DFT results

Within r²SCAN+U, t-lithium iron(III) oxide (space group #33) is found to have a volume of 11 Å³/atom.
SrAgSF (space group #100) was studied in r²SCAN+rVV10, where its formation energy equals -2.3 eV/atom.
Within HSE06, Te4O11F2 (space group #15) is found to have a bulk modulus in HSE06 of 101 GPa, a shear modulus in HSE06 of 87 GPa and a Young's modulus in HSE06 of 202 GPa.
LiBe6H13 (space group #4) was studied in r²SCAN, where its volume equals 8 Å³/atom.
FeCrO3 (space group #62) was studied in r²SCAN+rVV10, where its formation energy equals -2.1 eV/atom.
AgIn3Bi (space group #129) was studied in r²SCAN, where its volume equals 27 Å³/atom.
Within r²SCAN, KRh2As2 (space group #139) is found to have a density of 6.11 g/cm³, a cohesive energy of 4.20 eV/atom and a states at Fermi level of 0.29 per eV per atom.
B2 PdZn was studied in r²SCAN, where its magnetic moment equals 0.0 μB/atom.
Bi2PdO4 (space group #99) was studied in HSE06, where its calculated band gap equals 1.5 eV.
La2NiRuO6 (space group #148) was studied in r²SCAN+U, where its density equals 7.25 g/cm³.
Within r²SCAN, Rb3SbO4 (space group #121) is found to have a volume of 23 Å³/atom.
Within r²SCAN+U, NaFePt2O6 (space group P21/m) is found to have a volume of 11 Å³/atom.